{"compound": "Ag₃HfS₄", "space_group": "#215", "system": "vanadium on the hafnium site, sublattice concentration 1/4", "method": "r²SCAN+SOC", "remark": "doubtful: it includes the strain energy of another functional's geometry", "substitution energy [eV]": 0.8}
{"compound": "Ir₂LiMg₂Zn₃", "space_group": "#21", "method": "PET-OMAD-S (machine-learned potential)", "volume [Å³ per atom]": 14}